{"compound": "ScZn11Ga", "space_group": "C2/m, #12", "method": "DFT-r2SCAN", "first-neighbor distance r(Zn–Zn) [Å]": 2.52, "Zn–Ga nearest-neighbor distance [Å]": 2.56, "Sc–Zn nearest-neighbor distance [Å]": 3.06}
{"compound": "MoFeP", "space_group": "P-62m, #189", "method": "DFT-r2SCAN", "Fe–P nearest-neighbor distance [Å]": 2.22, "Mo–P nearest-neighbor distance [Å]": 2.43}